Simulation summary

gaseous Nb(O)HEt2, name: diethylhydridooxoniobium
functional: PBE0-D3(BJ)//ωB97X-D3(BJ)
remark: not checked against measurements
VIE: 8.68 eV
adiabatic ionization energy (AIE) including structural rearrangement of the cation: 7.01 eV
adiabatic EA (anion rearranges during geometry optimization): 0.70 eV
anion vertical detachment energy (after anion rearrangement): 1.19 eV

gaseous CoI(CO)3, name: tricarbonyliodocobalt
functional: binary-encounter-Bethe (BEB) theory on G0W0 levels//ωB97X-D3(BJ)
remark: not checked against measurements; a ground state's spin is unsure
Maxwellian EII rate coefficient at kT_e = 2 eV: 8.4e-16 m³/s
Maxwellian EII rate coefficient at kT_e = 3 eV: 5.2e-15 m³/s
Maxwellian EII rate coefficient at kT_e = 5 eV: 2.7e-14 m³/s
Maxwellian EII rate coefficient at kT_e = 10 eV: 1.2e-13 m³/s

amorphous In-Ga-Zn-O (In:Ga:Zn = 1:1:4), Zn atom (bonded to 4 O; to 5 O without the defect; 2.37 Å from the defect) at an O vacancy with one H 3.8 Å away (charge -1; as H on metal; the missing O was bonded to 1 In, 1 Ga and 2 Zn; the metals nearest to the vacant site are Zn at 1.6 Å, In at 1.6 Å, Zn at 2.1 Å, Zn at 2.4 Å and Ga at 2.9 Å)
functional: r2SCAN meta-GGA
remark: not checked against measurements; a learned potential made the glass; it may ionize in a larger cell; metals trap two of the electrons, and in HSE06 such forms are almost never as stable as charge +1; without the cell's charged background, about 0.2 eV higher per unit of positive charge; with the core hole its sign may differ
Zn 1s XPS binding energy shift (initial-state approximation) referenced to the mean of all Zn sites in the defect-free film: 0.06 eV
Zn 1s binding energy shift in the initial-state approximation, relative to the same atom without the defect: 0.20 eV

GaN, Si_Ga–Ca_Ga pair, charge +1, spin 1/2, about C1 symmetry, nucleus: Ga with 4 N at 1.94 to 1.95 Å, 3.38 Å from the atom with the most spin
functional: HSE06 hybrid DFT
⁶⁹Ga quadrupole coupling constant: -3.71 MHz
asymmetry parameter η: 0.30
site spin magnetisation (Voronoi-cell integration): -0.002 electrons
N_s↑ − N_s↓ in the atom's PAW sphere: -0.001 electrons
atomic p spin population ρ_p (PAW sphere): -0.001 electrons

hexagonal AlCV2 (P63/mmc), MAX phase, tensile loading along [2-1-10] under uniaxial-stress conditions
functional: r2SCAN meta-GGA
remark: run without spin, though a magnetic state lies lower at the highest stress
transverse strain ε_⊥ orthogonal to [0001] and the load under an applied tensile strain of 15%: -2.1 %
transverse strain ε_⊥ orthogonal to [0001] and the load under an applied tensile strain of 17.5%: -2.1 %

pristine NiAl(110), Cl atom (bonded to W) of intact adsorbed WCl6, adsorption density 1.08 nm⁻²
functional: r²SCAN ΔSCF on r²SCAN+rVV10 geometries
remark: its lab check passed, but had no case like this; partly dissociated, with a bond stretched by over 18%; may be in another magnetic state; at best metastable, as a reacted form is lower; a charge-transfer final state, so the main line may lie higher
Cl 2p3/2 binding energy (referenced to the Fermi level, calibrated to one measured line): 197.42 eV

amorphous oxide of In and Zn in the atomic ratio 5:1, Zn atom (neighbours O at 1.99, 2.00 and 2.06 Å; H at 1.62 Å; nearest metal In at 3.13 Å; 1.62 Å from the defect) at an O vacancy holding one H (charge +1; as H on metal; the missing O was bonded to 2 In and 1 Zn; nearest metals Zn at 1.9 Å, In at 2.2 Å, In at 2.6 Å, Zn at 2.7 Å and In at 3.3 Å)
functional: HSE06 ΔSCF on r²SCAN geometries
remark: not checked against measurements; a learned potential made the glass; includes a lasting rearrangement of the glass; without the cell's charged background, about 0.2 eV higher per unit of positive charge
core-electron binding energy shift ΔCEBE of Zn 2p from the Zn mean in the defect-free film: 0.35 eV

α-quartz SiO2(0001) with 9.7 geminal silanols per nm² plus 5.6 HF per nm², one impact of a neutral 25 eV Ar atom, incidence along the normal, b = 0.63 Å to O at height 3.1 Å above the top and b = 0.63 Å to H at height 2.6 Å above the top, aimed 0.1 Å from the highest Si atom, slab at 0 K, depths referenced to the host's highest atom, positive below, negative above
functional: r²SCAN molecular dynamics
remark: the total energy wasn't well conserved; one trajectory, not a mean
slab kinetic energy at 1.2 fs: 0.00 eV
slab kinetic energy at 7.1 fs: 0.00 eV
slab kinetic energy at 13 fs: 0.07 eV
slab kinetic energy at 20.4 fs: 3.98 eV
slab kinetic energy at 30.3 fs: 12.56 eV
slab kinetic energy at 41.2 fs: 10.85 eV

monoclinic ZrO2 (P21/c), Cr on Zr's site, charge -1, spin 3/2, about C1 symmetry, nucleus: Cr with 6 O at 1.93 to 2.23 Å, part of the defect and with the most spin
functional: r²SCAN on HSE06 geometries
remark: not checked against measurements
⁵³Cr quadrupole coupling constant: 6.39 MHz

β-N4Si3, Ag_Si, charge -2, spin 1/2, about Cs symmetry, nucleus: Ag with 4 N at 2.04 to 2.09 Å, part of the defect and with the most spin
functional: PBEsol on HSE06 geometries
remark: transition-metal guests' couplings missed their lab check; the orbital term is left out, and may be large
isotropic component of the silver-107 hyperfine tensor: 31.2 MHz
silver-107 anisotropic hyperfine interaction parameter b (with A∥ = a + 2b): -27.3 MHz

cubic CTa (Fm-3m), Be diffusion by exchange with a vacancy, substitutional on the Ta site, paired with V_Ta
functional: optB86b-vdW on r²SCAN geometries
remark: the same calculation in r2SCAN missed its lab check; the lowest pair isn't fully relaxed
activation energy of diffusion at a fixed vacancy concentration: 4.25 eV

wurtzite BeO (P63mc), F on O's site, net spin 0 μB at charge +1 and 1 μB at charge 0
functional: r2SCAN meta-GGA
remark: one charge is never the lowest (negative U); from an extrapolated curve; such barriers missed their lab check, and real ones can be far lower
height of the crossing point above the initial-state minimum in the configuration coordinate diagram, electron capture at q = +1: 0.15 eV
ΔE_b for e⁻ capture (Marcus), initial charge state +1: 0.17 eV

dissociation of adsorbed CHC into adsorbed C2 and H on Si/Ti-terminated C54 TiSi2(131) (a < b < c setting)
functional: harmonic transition-state theory on rev-vdW-DF2
remark: this method missed its lab check on barriers
decadic logarithm of the forward rate coefficient in s⁻¹ at 200 °C: 4.2
decadic logarithm of the forward rate coefficient in s⁻¹ at 300 °C: 5.8
decadic logarithm of the forward rate coefficient in s⁻¹ at 400 °C: 6.9
log10 of the reverse rate coefficient in s⁻¹ per surface site at 300 °C, for unit coverages of the reacting species: 6.6

aqueous-phase hydrolysis of the Si-O linkage by H3O⁺ in the Si(OSiH3)F2-OSiH3 cluster representing SiO2, no further explicit waters, etchant at 1 mol/L, associative path
functional: LC-ωPBE-D3(BJ)/SMD//B3LYP-D4
remark: this method missed its lab check; the change with temperature is unreliable; with so few waters the barrier may be far off
log₁₀(k_TST/s⁻¹) per bond (80 °C, [etchant] = 1 M): -3.9
log₁₀(k_TST/s⁻¹) per bond (160 °C, [etchant] = 1 M): -1.9

a single Co adatom on Ir(111) with a quarter monolayer of Cl
functional: DFT (PBEsol)
remark: the added element's arrangement is assumed
d(ad–Cl), shortest, most stable site: 2.15 Å
vertical adatom height in the most favourable adsorption site, referenced to the clean surface's outermost atom: 0.00 Å
Bader partial charge at the energetically preferred site: 0.65 e
unsigned Hirshfeld spin moment of the adatom in its ground-state adsorption site: 1.63 μB

α-AlF3(01-12) at the hexacoordinated surface site, reaction Al(N2H4)* + N2H4(g) → Al(N2H4)2* at a top Al atom (originally bonded to 6 F), A = 1.92 nm² per surface cell
functional: HSE06-D3(BJ)//r²SCAN+rVV10
remark: not checked against measurements; a state may be metastable
reaction energy of the ligand uptake step: -0.03 eV

CH3CH2I* → CH2CH2I* + H* on acac-precovered Mo(110) (2.3 acac/nm²), 1.75 nm² cell, acac: acetylacetonate
functional: RPBE//rev-vdW-DF2
remark: the layer has a lower arrangement that the search missed; the path may rise further; any barrier to entering the layer is left out; only an estimate, as no saddle converged; a reactant or product has no intact minimum; further bonds break past the saddle
apparent activation energy relative to the gas-phase reactant: 1.02 eV

monoclinic HfO2 (P21/c), Nb on Hf's site next to interstitial H, net spin 0 μB at charge 0 and 1 μB at charge -1
functional: DD-r²SCAN
remark: such barriers missed their lab check, and real ones can be far lower
ΔE_b for e⁻ capture (Marcus), initial charge state 0: 0.26 eV

uncovered (100) face of Si0.5Ge0.5, reconstructed into asymmetric dimers with primitive (2×2) periodicity, C atom (bonded to 3 H and C; one of 2 alike) of intact adsorbed iPrOH, adsorption density 0.82 nm⁻²
functional: r²SCAN ΔSCF on r²SCAN+rVV10 geometries
remark: not checked against measurements; one random arrangement of the alloy
C 1s core-level shift (CLS) relative to C bonded to 3 H and C in gas-phase iPrOH, averaged over 2 such atoms: -0.47 eV
initial-state part of the C 1s shift (relative to C bonded to 3 H and C in gaseous iPrOH, a mean over 2 such atoms): 1.30 eV
final-state (screening) part of the C 1s shift (relative to C bonded to 3 H and C in gaseous iPrOH, a mean over 2 such atoms): -1.77 eV

4H-SiC (P63mc), Al on C's site, 4H polytype, hexagonal (h) C site, charge +4, 1 unpaired electron, Al relaxed off the site, like an interstitial beside a vacancy, no free-carrier scattering, 1e20 defects/cm³
functional: PBEsol (partly with r²SCAN force constants) + T-matrix and Boltzmann transport
remark: the same calculation in r2SCAN missed its lab check on dopants that give free carriers; the defect's scattering is probably a little low; leaves out scattering by the defect's spin or reorientation; rough, as its electronic state depends on the k-points; sensitive to a small gap between the defect's levels
mean phonon scattering rate at 2 THz due solely to defect-induced IFC changes: 2.6 ns⁻¹
mean phonon scattering rate at 3 THz due solely to defect-induced IFC changes: 21 ns⁻¹
mean phonon scattering rate at 4 THz due solely to defect-induced IFC changes: 140 ns⁻¹
mean phonon scattering rate at 6 THz due solely to defect-induced IFC changes: 350 ns⁻¹
mean phonon scattering rate at 8 THz due solely to defect-induced IFC changes: 180 ns⁻¹
mean phonon scattering rate at 12 THz due solely to defect-induced IFC changes: 200 ns⁻¹

a Si vacancy near the interface of SiO2 on Si(001) (model 3), 7.6 Å into the Si from interface 1, at a site bonded to 4 Si
functional: r2SCAN meta-GGA
remark: one site in one model; the same calculation in HSE06 missed its lab check
defect level (+1/0) above E_V of silicon: 0.06 eV
defect level (0/-1) above E_V of silicon: 0.40 eV
defect level (-1/-2) above E_V of silicon: 0.75 eV

H interstitial defect in a-In-Ga-Sn-Zn-O (In:Ga:Sn:Zn = 2:1:1:2 at.), simulation cell of 145 atoms, sample ID 4, Fermi level at the conduction band bottom, energies vs. ½H2
functional: HSE06 hybrid DFT
remark: a learned potential made the glass; the activation energy is too high, to judge by measurements on In-Ga-Zn oxides
combined formation (lowest) and long-range migration energy, E_f + E_b, in the +1 charge state: 0.05 eV

rutile O2Sn, Hg_Sn, Q = 0, S = 1, pseudo-D2h symmetry
functional: HSE06 hybrid DFT
spin population summed over all Hg atoms: 0.44 electrons
spin population summed over all O atoms: 1.57 electrons
spin population summed over all Sn atoms: -0.01 electrons

amorphous oxide of In and Ga in the atomic ratio 1:5, O atom (bonded to 1 In and 2 Ga; 3.83 Å from the defect) at interstitial H (charge +1; as a hydroxyl; nearest metals Ga at 2.4 Å, Ga at 2.6 Å, Ga at 2.9 Å, Ga at 2.9 Å and In at 3.1 Å)
functional: r2SCAN meta-GGA
remark: such values missed their lab check; a learned potential made the glass; includes a lasting rearrangement of the glass
¹⁷O C_Q: 4.11 MHz
electric field gradient asymmetry parameter: 0.10

hafnon (HfO4Si), Y_Hf–Si_Hf pair, charge -2, spin 1/2, about C1 symmetry, nucleus: Hf with 8 O at 2.03 to 2.31 Å, 3.45 Å from the atom with the most spin
functional: r²SCAN on HSE06 geometries
remark: the isotropic part lacks core polarization
isotropic component of the ¹⁷⁷Hf hyperfine tensor: -1.86 MHz
dipolar ¹⁷⁷Hf hyperfine coupling constant T (A∥ = a_iso + 2T): -0.05 MHz

the gas-phase abstraction Ru(cymene)(chd) + H → Ru(cyclo[C(C(CH3)2)CHCHC(CH3)CHCH])(chd) + H2, chd: 1,3-cyclohexadiene, cymene: p-cymene
functional: ωB97X-D3(BJ)
ΔS_rxn at 298 K and 1 bar: 29.0 J/(mol K)

AlN, Zn_Al–O_N pair, charge +1, spin 1/2, about Cs symmetry, nucleus: Al with 4 N at 1.87 to 1.91 Å, 1.91 Å from the atom with the most spin
functional: HSE06 hybrid DFT
remark: the isotropic part lacks core polarization
isotropic ²⁷Al HFCC: -22.1 MHz
axial part b of the aluminum-27 hyperfine interaction (A∥ = A_iso + 2b): 1.43 MHz

CH3/Si(111) at 1 ML coverage (one CH3 atop each surface Si), band of the antisymmetric C-H stretch of CH3 bonded to Si (18 modes per cell), A_cell = 1.2 nm²
functional: DFT (PBEsol)
remark: not checked against measurements
infrared band strength per cell for out-of-plane polarisation: 0.0 km/mol

gas-phase dissociative ionization e⁻ + Co(CO)2(NO)(NMe3) → Co(CO)2(NO)⁺ + NMe3 + 2 e⁻
functional: B2GP-PLYP-D3(BJ)//ωB97X-D3(BJ)
remark: not checked against measurements
thermodynamic threshold (T = 0 K): 8.55 eV

single W adatom on the Ru_0.75Pt_0.25 top layer of Ru(0001)
functional: DFT (PBEsol)
remark: not checked against measurements; the added element's arrangement is assumed
surface migration energy by the hopping mechanism, easiest direction: 1.283 eV

amorphous In-Ga-Zn oxide (In:Ga:Zn = 3:1:1), hydroxyl's O at interstitial H (charge +1)
functional: r²SCAN with a full core hole
remark: such values missed their lab check; a learned potential made the glass; some sites aren't minima in HSE06; some sites include a lasting rearrangement of the glass
mean of 32 site-resolved O K-edge NEXAFS onsets (threshold of 0.25 Mb, spectra broadened by 1 eV and calibrated to the experimental peak of ZnO): 533.30 eV
onset energy E_onset of the O K absorption edge at 0.25 Mb (smallest of 32 site values, 1 eV broadening, calibrated against the measured ZnO peak): 532.61 eV
O K-edge XANES onset energy (maximum across 32 sites, 0.25 Mb cross-section criterion, 1 eV broadening, energy scale aligned with the measured ZnO peak): 534.00 eV
standard deviation (1σ) of the O K-edge absorption onset over 32 sites: 0.38 eV
mean O K-edge onset energy of the 5 sites coordinated by 2 In and 1 Zn (at a cross section of 0.25 Mb, 1 eV broadening, aligned to the experimental ZnO peak): 533.26 eV
mean O K-edge NEXAFS onset of the 13 sites having 3 In as bonded neighbours (threshold of 0.25 Mb, spectra broadened by 1 eV and calibrated to the experimental peak of ZnO): 533.25 eV

β-Ga2O3 (C2/m), V_O–C_O pair, charge -1, spin 1/2, on the O site with 3 Ga at a mean 1.91 Å and the O site with 4 Ga at a mean 2.01 Å, about Cs symmetry, nucleus: O with 4 Ga at 1.89 to 2.06 Å, 1.89 Å from the atom with the most spin
functional: r²SCAN on HSE06 geometries
remark: this charge is never the stable one
¹⁷O quadrupole coupling constant: -2.02 MHz
site spin magnetisation (Voronoi-cell integration): 0.053 electrons